DFT results

Formula, Case, Method, Remark, Result
a-SiO2 (4.1 OH/nm²), "etch step (*O)SiF3 + HCOOH(g) → *OH + SiF3(OCHO)(g) (HCOOH breaking the last Si-O back bond; once the site has reacted with 2 HF), Si site with initial Si-F bond lengths of 1.56, 1.57 and 1.57 Å and Si-O of 1.60 Å, cleavage of the 1.60 Å bond, 1.45 nm² surface cell", HSE06-D3(BJ)//r²SCAN+rVV10, "not checked against measurements; a better way to the gas may need less; one patch of a glass that a learned potential made; one site of one small amorphous model; the surface is metastable, as it has a lower form", desorption energy E_des of the volatile product 0.38 eV
reduced-density amorphous InGaZnO4 (ρ = 5.24 g cm⁻³), "O atom (bonded to 2 In and 1 Zn; 3.27 Å from the defect) at an O vacancy holding one H (charge -1; as H on metal; the missing O was bonded to 2 Ga and 1 Zn; nearest metals Ga at 1.8 Å, Ga at 1.9 Å, Zn at 2.4 Å, Zn at 3.1 Å and Zn at 3.3 Å)", r2SCAN, "not checked against measurements; a learned potential made the glass; metals trap two of the electrons, and in HSE06 such forms are almost never as stable as charge +1; without the cell's charged background, about 0.2 eV higher per unit of positive charge; with the core hole its sign may differ", "O 1s binding energy shift without final-state effects, relative to the O average in the defect-free film -0.57 eV; initial-state oxygen 1s core-electron binding energy minus that of the same atom without the defect 0.44 eV"
amorphous indium gallium zinc oxide with an atomic ratio of In:Ga:Zn = 1:1:2, "O atom (bonded to 1 In and 3 Ga at 1.82 to 2.50 Å), sample 4, generated by quenching, no defect introduced", HSE06 on r²SCAN geometries, such values missed their lab check; a learned potential made the glass, NQCC C_Q for ¹⁷O -3.48 MHz
"iPrOH adsorbed on a free monolayer of MoS2, with one top S in 16 missing", "adsorbed as the whole molecule, 0.72 per square nanometre", ωB97M-V//r²SCAN+rVV10, not checked against measurements, ΔE_ads (negative means binding) -0.47 eV